DFT results

clean Ru(0001), reaction CoCp2 → Co(C5H5)* + C5H5* (CoCp2 = bis(cyclopentadienyl)cobalt), 1.01 nm² cell by r2SCAN+rVV10 (remark: not checked against measurements) => reaction energy from the separated reactants to the adsorbed products -4.29 eV
the reaction Si2H6* → SiH3SiH2* + H* on Mo(110) precovered with 8.9 Cl per nm², 1.12 nm² cell by rev-vdW-DF2 (remark: not checked against measurements; an adsorbed state may be short-lived; the layer rearranges into a higher form than its reference, and a lower one may exist) => ΔE_rxn (species adsorbed separately) -0.04 eV